Relaxed structures from a DFT study of Bi on Cd's site in Mg3CdTe4 (P-43m)

They can include metastable forms and reference structures, such as a clean host or a free molecule. Learned potentials proposed many of the starting structures, and made any amorphous part.

A periodic cell (BiCd11Mg36Te48, charge -1), relaxed in r2SCAN+rVV10:
96
Lattice="6.4584 12.9167 6.4584 6.4584 6.4584 -12.9167 -6.4584 12.9167 -6.4584" pbc="T T T"
Te 1.572 20.963 -17.784
Mg 3.182 19.486 -16.179
Mg 3.246 12.915 -16.121
Mg 0.066 16.12 -16.056
Mg 3.226 25.794 -16.144
Te 4.836 14.557 -14.53
Te 1.683 17.771 -14.528
Te 4.837 21.015 -14.53
Cd 0.017 12.933 -12.897
Cd 6.471 12.913 -12.894
Mg -3.208 16.171 -12.914
Mg 3.246 16.162 -12.896
Cd 0.015 19.395 -12.923
Cd 6.48 19.406 -12.891
Mg 3.247 22.619 -12.912
Cd 6.469 25.808 -12.904
Mg 3.208 9.768 -12.832
Te 1.652 14.57 -11.258
Te 8.108 14.562 -11.264
Te -1.613 17.759 -11.277
Te 4.832 17.755 -11.27
Te 1.649 21.023 -11.27
Te 4.847 24.186 -11.252
Te 8.102 27.466 -11.266
Te 4.852 11.309 -11.219
Te 8.138 20.955 -11.235
Mg 6.557 9.648 -9.716
Mg -0.007 9.713 -9.658
Mg 3.234 12.932 -9.653
Mg -3.141 12.995 -9.712
Mg 6.439 16.14 -9.68
Mg 0.021 16.176 -9.666
Mg 3.245 19.393 -9.67
Mg 0.019 22.627 -9.676
Mg 6.5 22.578 -9.679
Mg 3.243 25.87 -9.715
Mg 3.2 6.536 -9.592
Mg 9.783 19.278 -9.589
Te 11.114 21.287 -8.251
Te 4.845 8.153 -8.062
Te 1.63 11.301 -8.062
Te 8.087 11.291 -8.062
Te -1.614 14.61 -8.062
Te 4.817 14.564 -8.063
Te 8.021 17.746 -8.076
Te 1.654 17.765 -8.075
Te 4.813 21.046 -8.069
Te 1.668 24.225 -8.102
Te 8.09 24.223 -8.076
Te 4.829 27.459 -8.058
Bi 12.288 18.733 -7.083
Mg 9.784 16.238 -6.543
Cd 0.01 6.482 -6.444
Mg -3.157 9.67 -6.388
Mg 3.242 9.72 -6.426
Cd -0.014 12.939 -6.433
Cd 6.487 12.947 -6.429
Mg -3.282 16.1 -6.355
Mg 3.235 16.169 -6.432
Cd 0.017 19.398 -6.427
Cd 6.426 19.395 -6.439
Mg 3.2 22.614 -6.418
Te 8.136 14.596 -4.866
Te 1.647 8.113 -4.801
Te -1.627 11.316 -4.77
Te 4.838 11.309 -4.799
Te 1.641 14.565 -4.802
Te -1.619 17.743 -4.831
Te 4.809 17.768 -4.786
Te 1.586 21.049 -4.786
Te 8.082 21.026 -4.8
Te 4.848 24.211 -4.829
Te 11.102 17.575 -4.529
Mg 6.498 16.16 -3.255
Mg 0.063 3.316 -3.249
Mg 3.25 6.472 -3.218
Mg 0.006 9.704 -3.208
Mg 3.244 12.936 -3.207
Mg -0.009 16.159 -3.211
Mg 3.193 19.413 -3.215
Mg -0.093 22.692 -3.145
Te 1.915 24.033 -1.819
Te 1.682 4.85 -1.602
Te 4.845 8.103 -1.64
Te 1.639 11.297 -1.627
Te 4.846 14.591 -1.643
Te 1.655 17.726 -1.614
Te 8.082 17.754 -1.601
Te -1.634 20.942 -1.633
Te 4.843 21.005 -1.625
Mg 3.23 9.683 -0.02
Cd 6.481 12.944 -0.027
Mg 3.229 16.121 0.039
Te 4.834 11.293 1.56
Te 8.107 14.575 1.634
Te 4.83 17.769 1.628

A periodic cell (BiCd11Mg36Te48, atomic moments summing to 0.6 μB), relaxed in r2SCAN+rVV10:
96
Lattice="6.4584 12.9167 6.4584 6.4584 6.4584 -12.9167 -6.4584 12.9167 -6.4584" pbc="T T T"
Mg 3.173 19.428 -16.196
Mg 3.239 25.83 -16.132
Mg 0.057 16.089 -16.038
Te 4.799 21.013 -14.573
Te 4.833 14.563 -14.54
Te 1.665 17.759 -14.527
Te 4.831 27.485 -14.536
Mg 3.188 9.778 -12.859
Cd 0.022 12.929 -12.896
Cd 6.469 12.931 -12.903
Mg -3.211 16.166 -12.905
Mg 3.251 16.157 -12.895
Cd 0.012 19.388 -12.908
Cd 6.428 19.383 -12.943
Mg 3.23 22.609 -12.924
Cd 6.461 25.833 -12.912
Te 4.848 11.302 -11.252
Te 1.654 14.561 -11.266
Te 8.108 14.563 -11.263
Te 4.842 17.746 -11.263
Te -1.619 17.755 -11.27
Te 1.649 21.019 -11.27
Te 8.055 21.019 -11.316
Te 4.823 24.201 -11.282
Mg 6.514 9.642 -9.733
Mg 0.016 9.704 -9.672
Mg 3.246 12.93 -9.666
Mg -3.127 12.984 -9.738
Mg 0.02 16.161 -9.679
Mg 6.477 16.158 -9.666
Mg 3.242 19.382 -9.678
Mg 0.015 22.611 -9.676
Mg 6.46 22.611 -9.688
Mg 3.233 25.826 -9.679
Mg 3.178 6.52 -9.58
Te 4.845 8.128 -8.07
Te 1.645 11.297 -8.077
Te 8.09 11.276 -8.102
Te -1.614 14.588 -8.071
Te 4.834 14.568 -8.078
Te 1.656 17.74 -8.09
Te 8.119 17.757 -8.068
Te 4.834 21.02 -8.086
Te 1.645 24.202 -8.075
Te 8.08 24.228 -8.098
Te 4.812 27.443 -8.051
Bi 12.458 18.911 -6.906
Cd 6.447 12.889 -6.465
Cd -0.01 19.347 -6.466
Cd 6.459 19.382 -6.451
Cd 0.012 6.485 -6.441
Mg -3.136 9.645 -6.401
Mg 3.235 9.702 -6.438
Cd 0.007 12.931 -6.445
Mg -3.277 16.101 -6.399
Mg 9.653 16.105 -6.428
Mg 3.24 16.153 -6.44
Mg 3.232 22.599 -6.448
Te -4.913 14.47 -4.911
Te 1.642 20.966 -4.852
Te 1.647 8.105 -4.803
Te -1.616 11.304 -4.793
Te 4.823 11.28 -4.801
Te 8.06 14.507 -4.809
Te 1.644 14.561 -4.807
Te -1.647 17.734 -4.823
Te 4.838 17.747 -4.809
Te 8.104 21.017 -4.815
Te 4.854 24.192 -4.837
Te 11.099 17.562 -4.549
Mg 0.069 3.332 -3.278
Mg 0.016 22.564 -3.262
Mg -3.215 6.468 -3.214
Mg 3.251 6.476 -3.213
Mg 0.015 9.701 -3.208
Mg 3.236 12.923 -3.214
Mg 6.464 16.142 -3.221
Mg -0.011 16.151 -3.225
Mg 3.234 19.373 -3.221
Te 1.89 24.033 -1.816
Te 1.668 4.848 -1.607
Te 4.838 8.11 -1.622
Te 1.648 11.289 -1.616
Te 4.825 14.562 -1.622
Te 1.633 17.743 -1.633
Te 8.071 17.737 -1.598
Te 4.856 20.999 -1.645
Mg 3.244 9.698 0.018
Cd 6.464 12.925 0.001
Mg 3.226 16.154 0.006
Te 8.104 14.563 1.637
Te 4.819 17.773 1.62
Te 1.641 21.018 1.642
Te 4.843 11.298 1.656
Mg 3.194 12.934 3.193
Te 4.659 14.807 4.647

A periodic cell (BiCd11Mg36Te48, charge +2, atomic moments summing to 0.6 μB), relaxed in r2SCAN+rVV10:
96
Lattice="6.4584 12.9167 6.4584 6.4584 6.4584 -12.9167 -6.4584 12.9167 -6.4584" pbc="T T T"
Mg 0.072 16.074 -16.07
Te 1.628 17.745 -14.526
Mg 3.155 9.761 -12.851
Cd 0.011 12.927 -12.911
Mg 3.24 16.141 -12.904
Mg -3.222 16.154 -12.903
Cd 0.001 19.379 -12.872
Mg 3.225 22.598 -12.902
Te 4.835 11.299 -11.294
Te 1.64 14.549 -11.281
Te -1.638 17.734 -11.27
Te 4.826 17.741 -11.284
Te 1.639 21.011 -11.272
Te 4.822 24.193 -11.282
Mg -3.147 12.976 -9.764
Mg 0.015 9.695 -9.683
Mg 3.231 12.924 -9.683
Mg 6.445 16.137 -9.699
Mg 0.016 16.151 -9.692
Mg 3.224 19.362 -9.692
Mg 6.44 22.595 -9.69
Mg 3.227 25.812 -9.689
Mg 3.157 6.521 -9.61
Mg 6.394 9.761 -9.613
Te 4.831 8.084 -8.075
Te 1.65 11.275 -8.099
Te 8.109 11.29 -8.083
Te -1.612 14.541 -8.091
Te 4.825 14.55 -8.099
Te 1.637 17.735 -8.092
Te 8.071 17.739 -8.089
Te 4.815 21.001 -8.107
Te 1.634 24.189 -8.102
Te 8.082 24.202 -8.113
Te 4.805 27.463 -8.091
Cd 0.013 6.466 -6.45
Cd 0.048 12.92 -6.46
Cd 6.44 12.92 -6.457
Mg 3.229 16.139 -6.468
Mg 9.612 16.071 -6.526
Mg -3.15 16.219 -6.529
Cd 0.004 19.377 -6.482
Cd 6.416 19.37 -6.464
Mg 3.228 22.597 -6.483
Mg -3.147 9.61 -6.39
Mg 3.23 9.694 -6.445
Te 1.641 8.091 -4.822
Te -1.606 11.285 -4.834
Te 4.829 11.279 -4.824
Te 8.091 14.542 -4.808
Te 1.648 14.553 -4.821
Te -1.622 17.748 -4.813
Te 4.817 17.728 -4.829
Te 1.656 20.997 -4.833
Te 8.078 20.994 -4.836
Te 4.835 24.178 -4.843
Te -4.734 14.63 -4.739
Te 11.204 17.657 -4.743
Mg 0.066 3.302 -3.305
Mg -0.062 22.527 -3.312
Mg -3.219 6.462 -3.222
Mg 3.238 6.466 -3.23
Mg 0.019 9.683 -3.222
Mg 6.453 9.682 -3.232
Mg -3.15 12.837 -3.155
Mg 3.229 12.905 -3.237
Mg 0.017 16.141 -3.237
Mg 6.438 16.138 -3.235
Mg 3.23 19.351 -3.235
Te 4.832 21 -1.659
Te 1.725 24.107 -1.722
Te 1.626 4.84 -1.628
Te -1.64 8.105 -1.645
Te 4.821 8.094 -1.636
Te 1.638 11.283 -1.635
Te 4.814 14.546 -1.645
Te -1.629 14.567 -1.633
Te 1.636 17.735 -1.639
Te 8.081 17.719 -1.63
Te -1.626 20.997 -1.632
Cd 0.002 6.504 -0.001
Mg 3.222 9.679 -0.014
Cd 0 12.9 -0.004
Cd 6.457 12.914 -0.044
Mg 3.229 16.138 -0.02
Cd -0.002 19.34 -0.003
Bi 0.003 25.833 -0.008
Te 1.644 8.101 1.642
Te 4.833 11.282 1.61
Te 8.085 14.536 1.619
Te 1.631 14.564 1.628
Te 4.808 17.745 1.619
Te 1.629 20.992 1.626
Mg 3.224 6.459 3.221
Mg 3.154 12.835 3.152
Te 4.732 14.635 4.731

A periodic cell (BiCd5Mg18Te24, charge +2, net moment 1 μB), relaxed in HSE06:
48
Lattice="6.4584 -6.4584 6.4584 6.4584 -6.4584 -6.4584 6.4584 12.9167 0" pbc="T T T"
Te 8.166 -4.766 -4.764
Te 11.287 -1.641 -4.811
Te 8.084 1.642 -4.81
Te 11.21 4.76 -4.766
Mg 9.771 -6.523 -3.17
Mg 6.406 -3.157 -3.175
Mg 9.686 0 -3.248
Mg 12.968 3.152 -3.175
Mg 9.604 6.519 -3.172
Te 8.175 11.195 -1.719
Te 4.838 -4.838 -1.647
Te 11.276 -4.807 -1.637
Te 8.115 -1.642 -1.646
Te 14.519 -1.625 -1.624
Te 4.854 1.618 -1.62
Te 11.259 1.639 -1.645
Te 8.097 4.803 -1.641
Te 14.546 4.824 -1.646
Mg 16.064 -3.298 -0.077
Mg 3.309 3.294 -0.075
Cd 12.924 -6.417 -0.014
Mg 9.695 -3.218 0.005
Cd 6.517 0.002 -0.006
Cd 12.857 -0.011 -0.008
Mg 9.674 3.215 0.003
Cd 6.457 6.413 -0.011
Cd 12.922 6.45 0.008
Mg 3.303 -3.304 0.068
Mg 16.08 3.291 0.072
Te 11.293 -8.079 1.619
Te 8.091 -4.833 1.617
Te 4.847 -1.634 1.62
Te 11.267 -1.633 1.644
Te 8.101 1.631 1.644
Te 14.527 1.626 1.618
Te 11.281 4.826 1.615
Te 8.086 8.075 1.621
Mg 9.76 -6.376 3.171
Mg 6.547 -3.166 3.173
Mg 12.902 -3.219 3.22
Mg 9.685 0 3.228
Mg 6.464 3.217 3.218
Mg 12.824 3.158 3.17
Mg 9.616 6.369 3.173
Te 11.209 8.163 4.749
Te 8.087 -1.617 4.842
Te 11.288 1.612 4.844
Bi 6.465 -6.467 6.441

A periodic cell (BiCd5Mg18Te24, charge +1), relaxed in HSE06:
48
Lattice="6.4584 -6.4584 6.4584 6.4584 -6.4584 -6.4584 6.4584 12.9167 0" pbc="T T T"
Te 11.294 -1.618 -4.803
Te 8.08 1.618 -4.799
Te 8.189 -4.72 -4.723
Te 11.184 4.724 -4.731
Mg 9.746 -6.482 -3.175
Mg 6.429 -3.164 -3.175
Mg 9.69 0 -3.218
Mg 12.946 3.17 -3.179
Mg 9.63 6.484 -3.179
Te 8.076 -8.076 -1.641
Te 4.838 -4.838 -1.644
Te 11.294 -4.813 -1.615
Te 8.101 -1.624 -1.613
Te 14.544 -1.635 -1.63
Te 4.823 1.634 -1.63
Te 11.277 1.627 -1.615
Te 8.082 4.811 -1.622
Cd 6.456 -6.457 0.009
Cd 12.931 -6.446 -0.003
Mg 3.282 -3.274 0.029
Mg 16.082 -3.29 -0.032
Mg 9.692 -3.225 0.009
Cd 6.481 0.03 -0.003
Cd 12.893 -0.026 0
Mg 9.68 3.224 0.006
Mg 3.287 3.288 -0.029
Mg 16.09 3.277 0.031
Cd 6.446 6.443 -0.01
Te 11.293 -8.094 1.613
Te 8.088 -4.825 1.629
Te 4.827 -1.61 1.613
Te 11.276 -1.639 1.646
Te 8.095 1.643 1.646
Te 14.545 1.615 1.616
Te 11.28 4.828 1.626
Te 8.077 8.095 1.608
Mg 9.736 -6.418 3.178
Mg 6.502 -3.167 3.176
Mg 12.909 -3.228 3.229
Mg 9.682 -0.001 3.221
Mg 6.458 3.227 3.23
Mg 12.861 3.167 3.175
Mg 9.627 6.416 3.176
Te 4.722 -4.721 4.71
Te 14.64 4.72 4.712
Te 8.094 -1.627 4.83
Te 11.274 1.622 4.829
Bi 6.456 -6.454 6.451

A periodic cell (BiCd5Mg18Te24, net moment 1 μB), relaxed in HSE06 with forces of up to 0.15 eV/Å left:
48
Lattice="6.4584 -6.4584 6.4584 6.4584 -6.4584 -6.4584 6.4584 12.9167 0" pbc="T T T"
Te 8.008 -4.9 -4.897
Te 11.269 -1.633 -4.78
Te 8.066 1.617 -4.805
Te 11.141 4.68 -4.558
Mg 9.657 -6.372 -3.258
Mg 6.54 -3.25 -3.254
Mg 12.937 -3.212 -3.209
Mg 9.691 0.023 -3.204
Mg 6.492 3.257 -3.202
Mg 12.99 3.187 -3.117
Mg 9.654 6.535 -3.117
Te 1.86 -1.755 -1.784
Te 8.119 -8.035 -1.607
Te 4.88 -4.789 -1.603
Te 11.288 -4.8 -1.63
Te 8.107 -1.623 -1.619
Te 14.594 -1.627 -1.618
Te 11.3 1.617 -1.575
Te 4.846 1.7 -1.599
Te 8.09 4.848 -1.568
Cd 12.922 -6.45 -0.029
Cd 6.476 -6.437 0.019
Mg 9.71 -3.203 0.011
Mg 16.134 -3.242 0.048
Cd 6.484 0.039 -0.02
Cd 12.93 -0.042 0.016
Mg 9.716 3.25 0.034
Cd 6.413 6.449 0.032
Mg 9.669 -9.604 0.07
Mg 3.315 -3.238 0.08
Mg 3.192 3.202 0.084
Te 11.346 -8.075 1.647
Te 8.117 -4.799 1.648
Te 4.852 -1.55 1.645
Te 14.567 1.613 1.62
Te 8.07 8.106 1.618
Te 11.296 -1.627 1.67
Te 8.112 1.653 1.652
Te 11.314 4.852 1.662
Mg 9.799 -6.373 3.198
Mg 6.546 -3.107 3.19
Mg 9.721 0.042 3.248
Mg 12.94 3.215 3.216
Mg 9.675 6.48 3.212
Te 4.697 -4.582 4.657
Te 8.157 -1.599 4.853
Te 11.305 1.675 4.856
Bi 12.469 6.023 6.022

A periodic cell (BiCd5Mg18Te24, charge -1), relaxed in HSE06 with forces of up to 0.12 eV/Å left:
48
Lattice="6.4584 -6.4584 6.4584 6.4584 -6.4584 -6.4584 6.4584 12.9167 0" pbc="T T T"
Te 8.029 -4.875 -4.86
Te 8.145 1.683 -4.87
Te 11.274 -1.619 -4.793
Te 11.118 4.653 -4.507
Mg 9.651 -6.338 -3.251
Mg 6.585 -3.237 -3.247
Mg 12.889 -3.227 -3.215
Mg 9.689 0.049 -3.234
Mg 6.517 3.242 -3.244
Mg 13.018 3.184 -3.14
Mg 9.658 6.564 -3.14
Te 11.106 -11 -1.802
Te 1.908 -1.799 -1.808
Te 8.153 -8.051 -1.605
Te 4.878 -4.754 -1.607
Te 11.302 -4.821 -1.594
Te 8.117 -1.577 -1.605
Te 14.502 -1.639 -1.623
Te 11.309 1.615 -1.597
Te 4.854 1.725 -1.606
Te 8.082 4.855 -1.604
Mg 16.264 -3.121 -0.076
Cd 6.485 -6.434 -0.033
Cd 12.968 -6.443 0.016
Mg 9.699 -3.207 -0.001
Cd 12.935 -0.001 0.05
Cd 6.467 0.056 -0.003
Mg 9.693 3.237 -0.028
Mg 9.663 -9.622 0.119
Mg 3.294 -3.245 0.11
Mg 3.182 3.191 0.119
Cd 6.471 6.462 0.065
Te 8.107 -4.803 1.645
Te 11.295 4.838 1.565
Te 11.358 -8.061 1.669
Te 11.289 -1.642 1.656
Te 4.849 -1.544 1.661
Te 8.111 1.668 1.655
Te 14.498 1.672 1.688
Te 8.141 8.042 1.686
Mg 9.791 -6.373 3.217
Mg 6.52 -3.13 3.206
Mg 9.697 0 3.234
Mg 12.817 3.333 3.328
Mg 9.796 6.359 3.335
Te 11.299 1.578 4.843
Te 8.147 -1.623 4.857
Bi 12.312 5.858 5.869

A periodic cell (BiCd5Mg18Te24, charge -2, net moment 1 μB), relaxed in HSE06:
48
Lattice="6.4584 -6.4584 6.4584 6.4584 -6.4584 -6.4584 6.4584 12.9167 0" pbc="T T T"
Te 8.076 -4.896 -4.942
Te 11.246 -1.589 -4.85
Te 10.99 4.087 -4.043
Mg 9.905 6.518 -3.368
Mg 9.661 -6.398 -3.313
Mg 6.615 -3.285 -3.299
Mg 9.706 0.125 -3.273
Mg 6.589 3.232 -3.218
Mg 13.214 3.009 -2.96
Te 11.299 -4.842 -1.656
Te 8.154 -1.583 -1.669
Te 14.461 -1.638 -1.705
Te 4.861 1.688 -1.674
Te 4.897 -4.759 -1.641
Te 8.118 4.951 -1.64
Te 8.2 -8.031 -1.542
Te 1.59 -1.49 -1.538
Te 11.348 1.501 -1.464
Mg 3.213 -3.145 -0.086
Mg 16.385 -2.914 -0.109
Cd 6.483 0.045 -0.063
Mg 9.729 3.305 -0.064
Mg 9.781 -9.718 0.043
Cd 6.458 -6.425 0.003
Cd 12.933 -6.449 0.03
Mg 9.733 -3.208 -0.04
Mg 3.204 3.195 0.026
Cd 6.442 6.495 0.001
Cd 12.969 -0.113 0.145
Bi 17.909 -0.3 0.254
Te 14.601 -4.745 1.501
Te 8.178 -4.822 1.611
Te 4.861 -1.57 1.565
Te 8.117 1.69 1.588
Te 11.329 4.823 1.643
Te 8.175 8.061 1.586
Te 11.349 -8.099 1.675
Te 11.273 -1.689 1.726
Te 14.555 1.658 1.665
Mg 6.57 -3.122 3.11
Mg 9.706 0.076 3.229
Mg 6.398 3.231 3.166
Mg 9.699 -6.514 3.287
Mg 13.027 3.33 3.31
Mg 9.736 6.437 3.264
Te 4.729 -4.542 4.534
Te 8.137 -1.585 4.813
Te 11.319 1.691 4.798

A periodic cell (BiCd5Mg18Te24, charge +3), relaxed in HSE06:
48
Lattice="6.4584 -6.4584 6.4584 6.4584 -6.4584 -6.4584 6.4584 12.9167 0" pbc="T T T"
Bi 12.913 6.458 -6.451
Te 8.138 -4.794 -4.789
Te 11.282 -1.661 -4.812
Te 8.091 1.664 -4.814
Te 11.228 4.796 -4.792
Mg 9.686 0.002 -3.271
Mg 6.379 -3.131 -3.158
Mg 12.987 3.136 -3.16
Mg 9.577 6.555 -3.151
Mg 9.792 -6.551 -3.149
Te 1.67 -1.669 -1.665
Te 8.13 -1.647 -1.666
Te 11.243 1.649 -1.663
Te 17.7 1.671 -1.665
Te 8.107 4.793 -1.653
Te 4.823 -4.819 -1.64
Te 11.264 -4.794 -1.649
Te 14.495 -1.606 -1.609
Te 4.877 1.604 -1.606
Te 14.546 4.821 -1.643
Mg 16.042 -3.308 -0.121
Mg 3.332 3.305 -0.115
Cd 6.457 -6.459 0.01
Cd 12.913 -6.393 -0.013
Mg 9.703 -3.203 0.006
Cd 6.543 -0.019 0.003
Cd 12.833 0.016 0.002
Mg 9.665 3.204 0.005
Cd 6.465 6.388 -0.011
Mg 9.608 -9.601 0.109
Mg 9.761 9.605 0.109
Te 11.282 -8.056 1.637
Te 8.091 -4.827 1.603
Te 4.855 -1.647 1.635
Te 11.265 -1.622 1.65
Te 14.514 1.651 1.633
Te 11.278 4.829 1.602
Te 8.089 8.06 1.639
Te 8.106 1.622 1.651
Mg 9.765 -6.325 3.17
Mg 6.588 -3.156 3.169
Mg 12.895 -3.215 3.216
Mg 9.687 0.001 3.238
Mg 6.474 3.214 3.217
Mg 12.781 3.159 3.168
Mg 9.604 6.327 3.169
Te 8.077 -1.606 4.859
Te 11.3 1.604 4.86

A periodic cell (BiCd5Mg18Te24, charge -3), relaxed in HSE06:
48
Lattice="6.4584 -6.4584 6.4584 6.4584 -6.4584 -6.4584 6.4584 12.9167 0" pbc="T T T"
Te 8.259 1.679 -4.938
Te 7.966 -4.743 -4.85
Te 11.238 -1.676 -4.709
Te 10.649 4.648 -3.971
Mg 13.087 3.409 -3.616
Mg 9.57 -6.275 -3.272
Mg 6.639 3.257 -3.288
Mg 6.416 -3.193 -3.223
Mg 9.715 0.094 -3.178
Mg 9.508 6.832 -2.932
Te 8.077 -8.014 -1.672
Te 11.343 -4.809 -1.652
Te 11.464 1.645 -1.686
Te 4.857 1.779 -1.674
Te 14.711 -1.752 -1.551
Te 8.058 -1.54 -1.633
Te 11.408 -11.244 -1.54
Te 7.989 4.887 -1.479
Te 4.736 -4.537 -1.392
Mg 9.721 -9.646 -0.106
Mg 9.694 -3.194 -0.097
Cd 13.024 -0.034 -0.061
Mg 9.789 3.236 -0.114
Cd 12.842 6.506 -0.079
Cd 13.049 -6.432 -0.023
Mg 16.712 -3.066 -0.001
Cd 6.371 0.052 -0.011
Mg 3.147 3.235 0.067
Cd 6.365 6.476 0.165
Mg 9.179 9.926 0.221
Bi 6.274 11.422 0.259
Te 11.33 -8.004 1.547
Te 8.039 -4.696 1.547
Te 11.365 -1.707 1.55
Te 4.697 -1.509 1.629
Te 8.14 1.645 1.567
Te 14.522 1.716 1.574
Te 11.311 4.806 1.618
Te 8.209 7.83 1.791
Mg 9.78 -6.248 3.059
Mg 9.702 -0.108 3.098
Mg 6.292 -3.192 3.195
Mg 6.57 3.241 3.254
Mg 12.892 3.241 3.291
Mg 9.906 6.402 3.439
Te 8.385 -8.146 4.391
Te 8.098 -1.662 4.732
Te 11.293 1.436 4.712

A periodic cell (BiCd5Mg18Te24, charge +3), relaxed in DD-RSH-CAM:
48
Lattice="6.4584 -6.4584 6.4584 6.4584 -6.4584 -6.4584 6.4584 12.9167 0" pbc="T T T"
Bi 12.914 6.458 -6.451
Te 8.131 -4.799 -4.796
Te 11.274 -1.667 -4.809
Te 8.098 1.67 -4.81
Te 11.235 4.802 -4.799
Mg 9.686 0.002 -3.27
Mg 9.792 -6.552 -3.15
Mg 6.375 -3.13 -3.157
Mg 12.99 3.135 -3.16
Mg 9.577 6.557 -3.151
Te 11.257 -4.791 -1.655
Te 1.664 -1.664 -1.659
Te 8.133 -1.654 -1.672
Te 11.24 1.656 -1.669
Te 17.706 1.665 -1.657
Te 8.114 4.79 -1.658
Te 4.816 -4.813 -1.644
Te 14.498 -1.61 -1.613
Te 4.875 1.608 -1.611
Te 14.554 4.815 -1.646
Mg 16.041 -3.309 -0.123
Mg 3.332 3.306 -0.118
Cd 6.457 -6.459 0.008
Cd 12.913 -6.39 -0.012
Mg 9.704 -3.203 0.005
Cd 6.543 -0.019 0.003
Cd 12.832 0.016 0.002
Mg 9.665 3.204 0.004
Cd 6.464 6.386 -0.01
Mg 9.609 -9.602 0.112
Mg 9.761 9.605 0.112
Te 11.275 -8.058 1.643
Te 8.094 -4.823 1.606
Te 4.852 -1.654 1.641
Te 14.517 1.657 1.64
Te 11.274 4.826 1.605
Te 8.096 8.062 1.645
Te 11.261 -1.627 1.653
Te 8.11 1.627 1.655
Mg 9.765 -6.322 3.171
Mg 6.591 -3.156 3.17
Mg 12.897 -3.214 3.216
Mg 9.687 0 3.236
Mg 6.472 3.213 3.216
Mg 12.778 3.158 3.169
Mg 9.605 6.324 3.17
Te 8.081 -1.608 4.856
Te 11.295 1.606 4.856

A periodic cell (BiCd5Mg18Te24, charge +2, net moment 1 μB), relaxed in DD-RSH-CAM:
48
Lattice="6.4584 -6.4584 6.4584 6.4584 -6.4584 -6.4584 6.4584 12.9167 0" pbc="T T T"
Te 8.163 -4.768 -4.767
Te 11.281 -1.646 -4.808
Te 8.09 1.648 -4.807
Te 11.213 4.762 -4.768
Mg 9.771 -6.524 -3.171
Mg 6.405 -3.158 -3.176
Mg 9.686 0 -3.248
Mg 12.969 3.153 -3.175
Mg 9.605 6.519 -3.173
Te 4.831 -4.832 -1.651
Te 8.119 -1.648 -1.652
Te 11.255 1.645 -1.65
Te 8.173 11.197 -1.716
Te 11.271 -4.803 -1.642
Te 14.522 -1.63 -1.628
Te 4.85 1.623 -1.625
Te 8.102 4.8 -1.646
Te 14.552 4.819 -1.65
Mg 16.065 -3.297 -0.078
Mg 3.308 3.293 -0.076
Cd 12.924 -6.416 -0.013
Mg 9.695 -3.219 0.005
Cd 6.517 0.001 -0.006
Cd 12.857 -0.01 -0.008
Mg 9.674 3.215 0.003
Cd 6.457 6.412 -0.01
Cd 12.922 6.45 0.006
Mg 3.302 -3.302 0.069
Mg 16.081 3.29 0.073
Te 11.287 -8.082 1.625
Te 8.095 -4.829 1.621
Te 4.844 -1.64 1.625
Te 11.263 -1.637 1.648
Te 8.105 1.635 1.648
Te 14.53 1.632 1.624
Te 11.278 4.823 1.619
Te 8.092 8.078 1.627
Mg 9.759 -6.375 3.172
Mg 6.548 -3.168 3.175
Mg 12.903 -3.219 3.219
Mg 9.685 0 3.227
Mg 6.463 3.216 3.218
Mg 12.823 3.159 3.171
Mg 9.617 6.368 3.175
Te 8.091 -1.621 4.838
Te 11.284 1.615 4.84
Te 11.211 8.161 4.752
Bi 6.466 -6.467 6.44

A periodic cell (BiCd5Mg18Te24, charge +1), relaxed in DD-RSH-CAM:
48
Lattice="6.4584 -6.4584 6.4584 6.4584 -6.4584 -6.4584 6.4584 12.9167 0" pbc="T T T"
Te 11.289 -1.623 -4.8
Te 8.085 1.623 -4.796
Te 8.189 -4.721 -4.723
Te 11.184 4.725 -4.731
Mg 9.745 -6.482 -3.176
Mg 6.429 -3.166 -3.176
Mg 9.69 0 -3.218
Mg 12.946 3.172 -3.18
Mg 9.63 6.484 -3.18
Te 8.082 -8.081 -1.645
Te 4.833 -4.833 -1.647
Te 11.29 -4.809 -1.62
Te 8.105 -1.628 -1.618
Te 14.548 -1.639 -1.634
Te 4.82 1.638 -1.634
Te 11.273 1.632 -1.62
Te 8.086 4.807 -1.627
Cd 6.456 -6.457 0.009
Cd 12.931 -6.446 -0.003
Mg 3.28 -3.273 0.03
Mg 16.083 -3.289 -0.032
Mg 9.692 -3.225 0.009
Cd 6.481 0.029 -0.003
Cd 12.893 -0.026 0
Mg 9.68 3.224 0.005
Mg 3.286 3.286 -0.029
Mg 16.092 3.275 0.031
Cd 6.446 6.443 -0.01
Te 11.288 -8.097 1.619
Te 8.091 -4.821 1.633
Te 4.823 -1.616 1.618
Te 11.272 -1.643 1.649
Te 8.098 1.646 1.649
Te 14.549 1.62 1.621
Te 11.276 4.824 1.63
Te 8.082 8.098 1.614
Mg 9.735 -6.418 3.18
Mg 6.501 -3.169 3.178
Mg 12.909 -3.228 3.229
Mg 9.682 -0.001 3.221
Mg 6.458 3.227 3.23
Mg 12.862 3.169 3.176
Mg 9.628 6.416 3.177
Te 4.722 -4.721 4.711
Te 14.641 4.721 4.712
Te 8.098 -1.631 4.825
Te 11.27 1.626 4.825
Bi 6.456 -6.454 6.45
